DFT results

r²SCAN gives Mg9GaSn2 (P4/mmm, no. 123) a hyperbolic bandwidth of 0.00 eV and an average interband contribution to Im(ε) in the 800–2500 nm range of 29.

r2SCAN+U gives LiBaCoF6 (P21/c, no. 14) a mean Bader atomic volume of lithium of 3.0 Å3, a mean Bader atomic volume of barium of 23.1 Å3, a mean Bader atomic volume of cobalt of 7.2 Å3 and a mean Bader atomic volume of fluorine of 14.1 Å3.

r2SCAN+rVV10 gives La6GeAs2S3 (C2/m, no. 12) an atomic volume of 28 Å3/atom.

r²SCAN gives Sr2RhCu3Sb4 (P-4m2, no. 115) an electronic density of states at the Fermi level N(EF) of 0.36 per eV per atom.

r2SCAN+U predicts that NaNpMo2O8 (I-4, no. 82) has a nearest-neighbour Mo–O distance of 1.78 angstrom, a nearest-neighbour Np–O distance of 2.45 angstrom and a nearest-neighbour Na–O distance of 2.50 angstrom.

r²SCAN gives YAcUO6 (P-31c, no. 163) a formation energy per atom of -3.6 eV atom⁻¹.

r2SCAN+rVV10 shifted to the HSE06 gap predicts that Cs2(O2)Cl (C2/m, no. 12) has a long-wavelength refractive index of 1.63, an optical dielectric constant of 2.67, a real part of the complex refractive index at 589 nm of 1.65, a long-wavelength birefringence of 0.086, an optical birefringence at 589 nm of 0.090 and a threshold energy for direct absorption of 1 per micrometer of 2.71 eV.

r2SCAN+rVV10 gives Ge(BF4)2 (C2) a mean Bader atomic volume of germanium of 16.0 Å3, a mean Bader atomic volume of boron of 1.0 Å3 and a mean Bader atomic volume of fluorine of 13.6 Å3.

r2SCAN+rVV10 gives C14H11NO (P21, no. 4) a nearest-neighbour H–O distance of 1.00 angstrom, a nearest-neighbour C–H distance of 1.08 angstrom, a nearest-neighbour C–N distance of 1.27 angstrom, a nearest-neighbour C–O distance of 1.33 angstrom and a shortest C–C bond length of 1.37 angstrom.

r²SCAN predicts that Ca2Pd4InGe3 (P-4m2, no. 115) has an unscreened Drude ħω_p of 4.88 eV, a minimum Drude plasma frequency over polarization directions of 3.48 eV, an energy of the lowest-lying plasmon of 12.76 eV, a plasmonic FOM (−Re ε/Im ε) at 633 nm of 0.99, a total solar absorptance of an opaque surface of 31 % and a visible light transmittance of a 10 nm film of 40 %.

r²SCAN predicts that Y3Sc2Mg (P4/mmm, no. 123) has a nearest-neighbour Y–Mg distance of 3.34 angstrom and a nearest-neighbour Y–Sc distance of 3.35 angstrom.

r²SCAN predicts that Fe2MnSb (Fm-3m) has a mean Bader atomic volume of iron of 12.4 Å3, a mean Bader atomic volume of manganese of 11.6 Å3 and a mean Bader atomic volume of antimony of 19.2 Å3.

r²SCAN predicts that Sc2Ni3Si5 (Ibam) has an unscreened plasma frequency of 3.14 eV, a Fermi-surface rms average of vF of 4.40 ×10⁵ m/s, a resistivity–mean free path product (ρλ) of 23.8 ×10⁻¹⁶ Ω m², a ħω_p,min of 2.60 eV, an ωp,max of 3.40 eV and a figure of merit ρλ along the optimal transport axis of 20.4 ×10⁻¹⁶ Ω m².

r²SCAN predicts that Y3Ni2Si2 (Immm, no. 71) has a bulk resistivity times mean free path along the axis where the product is largest of 42.4 ×10⁻¹⁶ Ω m².

r2SCAN+rVV10 predicts that FrAmBr6 (R-3m, no. 166) has an average net Bader charge per Fr atom of 0.87 e, an average net Bader charge per Am atom of 1.90 e and an average net Bader charge per Br atom of -0.46 e.

r²SCAN predicts that Pd4BiAs2 (P42/mnm) has an interband part of Im ε(ω) at a photon energy of 3 eV of 12 and an interband part of Im ε(ω) at a photon energy of 5 eV of 9.1.

r²SCAN predicts that Ca2Zn7F18 (P-1, no. 2) has a B0 of 66 GPa.

r2SCAN+U gives CeHfV2O6 (P1) an effective mass of electrons at an angle of 6° to [1−10] of 6.2 m_e and an effective mass of electrons at an angle of 6° to [110] of 18 m_e.

As measured, Ta2O5 (phase not stated) has a band gap of 4.2 eV (300 K). GW (G0W0@r2SCAN) gives B-Ta2O5 a calculated bandgap energy of 5.0 eV.

r²SCAN predicts that TaPd2Pt5 (I4/mmm, no. 139) (remark: metallic, and in good metals electrons carry most of the heat) has a B/G of 3.13, a longitudinal wave velocity of 4.31 km s⁻¹, a transverse acoustic velocity of 2.04 km s⁻¹, an average sound speed v_avg of 2.30 km s⁻¹, a Debye temp. of 275 K and a theoretical minimum κL of 0.75 W/m·K.

r²SCAN gives FePt4 (R-3m, no. 166) an unscreened plasma frequency of 6.93 eV, a Fermi-surface rms average of vF of 5.39 ×10⁵ m/s, a resistivity–mean free path product (ρλ) of 6.35 ×10⁻¹⁶ Ω m², a ħω_p,min of 4.78 eV, an ωp,max of 7.78 eV and a figure of merit ρλ along the optimal transport axis of 5.04 ×10⁻¹⁶ Ω m².

r²SCAN predicts that MnCo2ZnC (P4/mmm, no. 123) has a Mn 3d orbital occupancy per atom of 5.7, a Mn 3d-band center vs. EF (occupied states) of -2.89 eV, a Co 3d orbital occupancy per atom of 7.7, a Co 3d-band center vs. EF (occupied states) of -2.46 eV, a Zn 3d orbital occupancy per atom of 10 and a Zn 3d-band center vs. EF (occupied states) of -7.42 eV.

r²SCAN predicts that SrCaZnIn (F-43m, no. 216) has a reflectivity (450 nm) of 64 %, a reflectivity (550 nm) of 58 %, a reflectivity (633 nm) of 54 % and a reflectivity (650 nm) of 55 %.

r2SCAN+rVV10 predicts that Ag5AsSe4 (P1, no. 1) has a me* of 0.43 m_e.

r2SCAN+rVV10 predicts that Bi2TeSI2 (Pm) has a formation energy per atom of -0.4 eV atom⁻¹.

r²SCAN predicts that Rh2MoO6 (P42/mnm, no. 136) has an elastic shear modulus of 68.2 GPa, a Young modulus of 188 GPa, a Poisson's ratio σ of 0.38, a ρ of 6.85 g/cm3, a K of 251 GPa and a universal anisotropy of 11.

HSE predicts that BiMn4Se8 (R-3m) has a calculated bandgap energy of 0.0 eV.

r²SCAN predicts that LaFeAs2 (Pmma, no. 51) has a calculated bandgap energy of 0.0 eV.

r²SCAN gives KHAs2O6 (P21/c, no. 14) a single-crystal elastic constant C11 of 46.1 GPa, a single-crystal elastic constant C12 of 34.3 GPa, a single-crystal elastic constant C13 of 24.2 GPa, a single-crystal elastic constant C22 of 92.0 GPa, a single-crystal elastic constant C23 of 41.7 GPa and a single-crystal elastic constant C33 of 61.1 GPa.

r2SCAN+U+rVV10 gives CoPt(NH3)4(C2O4)2·4H2O (I222) a depth of the opposite-spin VBM below the overall VBM of 0.02 eV and a width of the fully spin-polarized energy window above the CBM of 0.01 eV.

r2SCAN+U gives Sr2YCu2MnO7 (Ima2) an electron mass parallel to the b-axis of 0.69 m_e, an electron m* (∥ c) of 0.69 m_e and an electron effective mass me* along the a direction of 12 m_e.

r²SCAN predicts that CaPd3Au2 (P6/mmm, no. 191) has a calculated bandgap energy of 0.0 eV.